{"formula": "Sm3B4N", "sg": "R-3m, rhombohedral", "xc": "DFT (PBE)", "shear modulus [GPa]": 111, "Young's modulus [GPa]": 267}
{"formula": "NaAuTlAs", "sg": "Ama2", "case": "no spin", "xc": "r²SCAN+rVV10", "shear modulus [GPa]": 4, "Young's modulus [GPa]": 10}
{"formula": "CoReB", "sg": "Pnma, orthorhombic", "xc": "DFT (PBE)", "shear modulus [GPa]": 129, "Young's modulus [GPa]": 344}
{"formula": "InPt2SbS2", "sg": "P2_1, monoclinic", "xc": "r2SCAN meta-GGA", "shear modulus [GPa]": 58, "Young's modulus [GPa]": 149}
{"formula": "BeRe6B2", "sg": "Fddd, orthorhombic", "xc": "r2SCAN meta-GGA", "shear modulus [GPa]": 171, "Young's modulus [GPa]": 446}
{"formula": "elpasolite YNaRb2F6", "xc": "r2SCAN meta-GGA", "shear modulus [GPa]": 23, "Young's modulus [GPa]": 58}
{"formula": "BC6", "sg": "R-3, rhombohedral", "xc": "r2SCAN meta-GGA", "shear modulus [GPa]": 352, "Young's modulus [GPa]": 805}
{"formula": "Ru3Mo2Ta3B2", "sg": "Amm2, orthorhombic", "xc": "r2SCAN meta-GGA", "shear modulus [GPa]": 104, "Young's modulus [GPa]": 277}